DFT results

BaHfPb2O6 (P4mm, No. 99) by DFT (r2SCAN) => average electron effective mass 0.22 m0